Within scalar-relativistic MP2, a single gas-phase pair of neutral Br and Rb atoms (lowest state found, impact parameter b = 0, vs. E$_{cm}$) (remark: not checked against measurements) is found to have a minimum interatomic separation R$_{min}$ in a collision at 1000 eV of 0.622 Å. An ordered monolayer of the thiol C11H25NS (R-SH → RS* + ½ H2, R = 11-aminoundecyl) on Cu(111) (clean surface) (coverage 4.55 molecules nm⁻², 1 per surface cell) was studied in BEEF-vdW on rev-vdW-DF2 geometries (remark: this kind of calculation missed its lab check; without the metal adatoms that real thiolates bind; such changes were mostly too negative), where its work function difference (coated minus uncoated) equals -1.28 eV. Within HSE06, Cu substituting for Si in α-quartz SiO$_2$ (charge -2, spin 1/2, about C2 symmetry, nucleus: O with 2 Si at 1.59 to 1.64 Å, 4.37 Å from the atom with the most spin, mean of 2 alike) is found to have a ¹⁷O isotropic hyperfine coupling constant of -2.31 MHz, a ¹⁷O anisotropic HFCC A$_{aniso}$ (A∥ = A$_{iso}$ + 2A_aniso) of -0.33 MHz, a ¹⁷O quadrupole coupling constant of -5.31 MHz, a quadrupole asymmetry parameter of 0.26, a spin density integrated over the atom's Voronoi cell of 0.002 electrons and a l = 1 component of the spin population in the atom's PAW sphere of 0.001 electrons. Within G0W0@r²SCAN + r²SCAN relaxation energies, the C interstitial in zinc-blende GaP (F-43m, #216) (remark: a lower state may be missing; a charge may not be stable; not converged with the cell's size; not checked against measurements) is found to have a (-1/-2) thermodynamic transition level above the valence band edge of 2.31 eV. Within HSE06, Ni on Hf's site in monoclinic HfO2 (P21/c) (net spin 1 μB at charge -1 and 2 μB at charge -2) (remark: the spin is unsure) is found to have a ΔQ (-1/-2) of 2.26 amu^½ Å and a ΔR$_{max}$ between charge states -1 and -2 of 0.25 Å. Within r²SCAN, Co substituting for C in zinc-blende SiC is found to have a Bader charge of the Co atom in charge state +2 of -0.53 e and a Bader charge of the Co atom in charge state +1 of -1.03 e. Ti3AlC2 (P63/mmc) (r2SCAN structure) was studied in r²SCAN + Boltzmann transport with a constant mean free path (remark: this method missed its lab check; so anisotropic that a polycrystal's value can lie far from the mean), where its apparent carrier concentration from the magnitude of the mean Hall coefficient at 295 K equals 1.63 ×10²² cm⁻³ and its μ$_H$(295 K) per nm of mean free path equals 1.91 cm2/V·s. a single hafnium solute atom on a substitutional site 4.7 Å below the (111) surface of aluminum was studied in r²SCAN+rVV10 on rescaled rev-vdW-DF2 geometries (remark: the same calculation in rev-vdW-DF2 missed its lab check on pure metals), where its formation energy of substitutional Hf on the Al site (referenced to the elemental solids) equals -1.15 eV. Within r²SCAN+rVV10, SiCl$_4$ adsorbate on a fluorinated α-Al$_2$O$_3$(0001) slab, 15.3 bridging F atoms/nm² (non-dissociative adsorption, θ = 0.73 nm⁻²) is found to have an adsorption-induced deformation energy of the surface of 0.00 eV, a deformation energy of the adsorbate of 0.00 eV, an adsorbate-surface interaction energy E$_{int}$ at the adsorbed geometry of -0.33 eV, a nonlocal vdW term of the adsorption energy of -0.26 eV, a ZPE change on adsorption of 0.01 eV and a largest harmonic wavenumber of the adsorbed species of 614 cm-1. Within optB88-vdW//r²SCAN+rVV10, the reaction C5H9O2* + H2 → tBuCOOH + H* at a full inhibitor layer of pivalic acid (bound by tBuCOOH + NH2* → C5H9O2* + NH3; 3.4 per nm²) on amorphous Si3N4 with 4.3 NH2 and 4.3 NH per nm² (1.16 nm² cell) (remark: r2SCAN+rVV10 missed its lab check on layers' densities and losses; a higher saddle may lie on the way; its edge-sharing tetrahedra may be unusually reactive; one patch of a glass that a learned potential made; the slab has a lower form) is found to have a TS energy relative to separated reactants of 1.84 eV and a largest barrier from any local minimum along the path of 1.81 eV. the aqueous cleavage of the Si-O bond of SiF2-O in the ring SiF2O(SiH2O)3 (a cluster model of SiO2) by acid hydrolysis with H3O⁺ (extra explicit waters: 3, etchant: 1 M, mechanism: associative) was studied in ωB97M-V/SMD//B3LYP-D4 (remark: this method missed its lab check; probably too high, as the hydronium must stay beside the bond), where its electronic energy of the entrance-channel complex relative to the separated-reactant asymptote equals -31.4 kJ/mol, its electronic energy of the first transition state (Si-O bond formation) relative to the separated reactants equals -4.2 kJ/mol, its first-intermediate (adduct) electronic energy relative to the free reactants equals -20.7 kJ/mol, its electronic energy of the second transition state (hydrogen transfer) with respect to the isolated reactants equals 3.3 kJ/mol, its electronic energy of the second reaction intermediate (adduct) measured from the reactants at infinite separation equals -13.2 kJ/mol and its electronic energy of TS3 (H transfer) relative to the separated reactants equals 6.9 kJ/mol. the reaction Ru(Me-amd)2(CO)2* + O* → Ru(CH3NC(CH3)NCH2)(Me-amd)(CO)2* + OH* on Ru(10-15) (Me-amd: N,N'-dimethylacetamidinate) was studied in harmonic transition-state theory on optB88-vdW//rev-vdW-DF2 (remark: the same calculation in rev-vdW-DF2 missed its lab check on barriers), where its log10 of the forward rate constant in site⁻¹ s⁻¹ at 200 °C and unit coverages equals -6.0, its log10 of the forward rate constant in site⁻¹ s⁻¹ at 300 °C and unit coverages equals -2.6, its log10 of the forward rate constant in site⁻¹ s⁻¹ at 400 °C and unit coverages equals -0.2 and its base-10 logarithm of the per-site reverse rate constant in s⁻¹ at 300 °C and unit coverages equals -3.1.